| Compound | Case | Functional | Remark | Result |
|---|---|---|---|---|
| amorphous Ga-Zn-O with Ga:Zn = 5:1 | metal with a share of the trapped electrons at an O vacancy holding one H (charge -1; with two electrons trapped on metals) | r2SCAN ΔSCF | not checked against measurements; a learned potential made the glass; without the cell's charged background, about 0.2 eV higher per unit of positive charge; some sites include a lasting rearrangement of the glass | core-level Ga 2p binding-energy shift (relative to its element's mean in the defect-free film, mean over 52 sites where that is Ga) -0.57 eV; core-level Ga 2p binding-energy shift (relative to its element's mean in the defect-free film, lowest of 52 sites where that is Ga) -1.12 eV; core-level Ga 2p binding-energy shift (relative to its element's mean in the defect-free film, highest of 52 sites where that is Ga) -0.21 eV; core-level Ga 2p binding-energy shift (relative to its element's mean in the defect-free film, mean over the 38 sites where it's bonded to 3 O) -0.57 eV; core-level Ga 2p binding-energy shift (relative to its element's mean in the defect-free film, mean over the 7 sites where it's bonded to 3 O and 1 H) -0.50 eV; core-level Ga 2p binding-energy shift (relative to its element's mean in the defect-free film, mean over the 5 sites where it's bonded to 4 O) -0.62 eV |
| GaN | Cd–F defect pair (Cd<sub>Ga</sub>–F<sub>N</sub>), charge +1, atom: F with 3 Ga at 2.12 to 2.18 Å and 1 Cd at 2.39 Å, part of the defect | PBEsol ΔSCF on r2SCAN geometries | such values missed their lab check, which had only other elements | core-level F 1s binding-energy shift (relative to F on N's site at charge +2) -0.37 eV |
| (0001) surface of β-Si<sub>3</sub>N<sub>4</sub> covered by 6.0 NH<sub>2</sub> and 6.0 NH per nm² | reaction N-H* + N-SiHCl2* → (N)2SiHCl* + HCl (later ligand exchange; following N-H* + SiHCl3 → N-SiHCl2* + HCl; the grafted Si is bonded to one NH of the surface), in-plane supercell area 1.50 nm² | HSE06-D3(BJ)//r2SCAN+rVV10 | r2SCAN+rVV10 missed its lab check on barriers; a higher saddle may lie on the way; the saddle covers only a later part of the step; the saddle covers only part of the step | reverse barrier (from the adsorbed products) 0.35 eV |
| Si | Au–Se defect pair (Au<sub>Si</sub>–Se<sub>Si</sub>), most stable geometry for each charge state | HSE06 hybrid DFT | a charge isn't stable at this strain | change in formation energy at -2% biaxial strain in the (001) plane in the most favourable orientation (charge -1, Fermi level at the valence band top) 0 meV; change in formation energy at +2% biaxial strain in the (001) plane in the most favourable orientation (charge -1, Fermi level at the valence band top) -315 meV |
| amorphous Ga-Zn-O with Ga:Zn = 1:2 | O atom (bonded to 1 Ga and 2 Zn; 2.79 Å from the defect) at an O vacancy holding one H (charge -1; as H on metal; the missing O was bonded to 1 Ga and 2 Zn; nearest metals Zn at 1.3 Å, Zn at 2.0 Å, Ga at 2.7 Å, Ga at 3.2 Å and Ga at 3.4 Å) | HSE06 on r2SCAN geometries | such values missed their lab check; a learned potential made the glass; metals trap two of the electrons, and in HSE06 such forms are almost never as stable as charge +1 | quadrupole coupling C_Q of ¹⁷O 4.72 MHz |
| a-In–Ga–Zn–O with cation ratio In:Ga:Zn = 2:3:1 | O atom (bonded to 1 In, 2 Ga and 1 Zn; 3.05 Å from the defect) at an O vacancy holding one H (charge -1; as H on metal; the missing O was bonded to 1 In, 1 Ga and 2 Zn; nearest metals Zn at 1.8 Å, Zn at 1.9 Å, Ga at 2.1 Å, In at 2.4 Å and In at 3.4 Å) | r2SCAN meta-GGA | such values missed their lab check; a learned potential made the glass; metals trap two of the electrons, and in HSE06 such forms are almost never as stable as charge +1 | quadrupole coupling C_Q of ¹⁷O 4.37 MHz; field-gradient asymmetry η 0.25 |
| B3 AlP | Ca substituting for Al (Ca<sub>Al</sub>) | r2SCAN with HSE06 band edges | this method missed its lab check | highest stable charge 1 e; lowest stable charge -1 e |
| amorphous Ga-Zn-O with Ga:Zn = 1:1 | O atom (of a hydroxyl; neighbours Ga at 1.86 Å (which has 4 O), Zn at 1.95 Å (4 O); H at 0.973 Å; 0.97 Å from the defect) at interstitial H (charge +1; as a hydroxyl; nearest metals Ga at 2.4 Å, Zn at 2.6 Å, Zn at 2.9 Å, Ga at 3.2 Å and Zn at 3.2 Å) | r2SCAN with a full core hole | such values missed their lab check; a learned potential made the glass; includes a lasting rearrangement of the glass | shift of the onset of the O K-edge absorption (relative to the same atom without the defect) 2.01 eV; shift of the centroid of the O K-edge absorption (relative to the same atom without the defect) 0.90 eV |